O vacancy near the interface of monoclinic HfO2(001) on amorphous SiO2, 0.5 Å into the monoclinic HfO2 from interface 2 | HISS (remark: one site in one model; shallow levels aren't counted; includes a wider rearrangement of the stack) | stable charge with the Fermi level at the VBM of monoclinic HfO2 2 e | stable charge with the Fermi level at the CBM of monoclinic HfO2 -2 e